Computed values

crystal & space group & case & method & result & measured \\
\hline
LiSn2Te3 & P-3m1 & - & r2SCAN+rVV10 & mass per unit volume 6.05 g/cm3; decomposition energy (negative if stable) 14 meV per atom; cohesive energy per atom 3.15 eV atom⁻¹; density of states at the Fermi level 0.42 per eV per atom & - \\
Li3Mn3Ti2O10 & P-1 & - & r2SCAN+U & mass per unit volume 3.95 g/cm3; decomposition energy (negative if stable) 55 meV per atom & - \\
murchisite (Cr5S6) & P-31c & - & DFT-r2SCAN & mass per unit volume 4.11 g/cm3; decomposition energy (negative if stable) -2 meV per atom; cohesive energy per atom 4.17 eV atom⁻¹; density of states at the Fermi level 0.49 per eV per atom & density 4.26 g/cm³ (trigonal) \\
FeSb4 & C2/m & non-spin-polarized & DFT-r2SCAN & mass per unit volume 7.18 g/cm3; cohesive energy per atom 2.85 eV atom⁻¹; density of states at the Fermi level 0.127 per eV per atom & - \\
α-cadmium sulfate & - & - & r2SCAN+rVV10 & mass per unit volume 4.82 g/cm3; decomposition energy (negative if stable) -111 meV per atom; cohesive energy per atom 4.22 eV atom⁻¹ & density 4.69 g/cm³ (293 K) \\
Li2Pd3B & P4_332 & - & DFT-r2SCAN & mass per unit volume 7.35 g/cm3; decomposition energy (negative if stable) -62 meV per atom; cohesive energy per atom 4.05 eV atom⁻¹; density of states at the Fermi level 0.35 per eV per atom & - \\
GdPdSi3 & I4mm & - & r2SCAN+rVV10 & mass per unit volume 6.70 g/cm3; decomposition energy (negative if stable) 73 meV per atom; cohesive energy per atom 5.28 eV atom⁻¹; density of states at the Fermi level 0.29 per eV per atom & - \\
ZnIn2SnO6 & R3 & - & r2SCAN+rVV10 & mass per unit volume 7.09 g/cm3; decomposition energy (negative if stable) 33 meV per atom; cohesive energy per atom 4.59 eV atom⁻¹ & - \\